TASK predicts that the N_O substitutional defect near the Al2O3/Al0.25Ga0.75N(0001) interface (2.8 Å inside the a-Al2O3 layer, measured from interface 1 with the Ga-face (0001) of Al0.25Ga0.75N, site bonded to 4 Al atoms) (remark: one site in one model; one charge is only metastable; the glass itself may hold the carrier; the same calculation in HSE06 missed its lab check) has an Et − Ev (+3/+2), Al0.25Ga0.75N of -0.23 eV.
r2SCAN-D4/SMD//B3LYP-D4 predicts that the cleavage of the Sn–O bond in the tin-oxo resist model cluster Sn(OH)3-OSn(OH)2CH3 by aqueous HF (plus 3 explicit H2O, etchant conc. 1 M, route beginning with attachment of the incoming group to the metal) (remark: this method missed its lab check; includes the metal's uptake of water; the metal may hold too few waters; forms with a further bridge, which can be much lower, were left out) has a G(reactant complex) − G(separated reactants) at 25 °C of -63.2 kJ/mol, a ΔG‡(TS1) vs. separated reactants (Sn–F formation + H transfer, 25 °C) of -26.7 kJ/mol, a Gibbs free energy of the intermediate (bond intact, new non-water ligand on the metal) relative to the separated reactants at 25 °C of -84.7 kJ/mol, a relative free energy of TS2 at 25 °C (Sn-O cleavage, separated reactants taken as zero) of -46.6 kJ/mol and a Gibbs energy ΔG of the post-reactive complex relative to the reactants at infinite separation (25 °C) of -73.4 kJ/mol.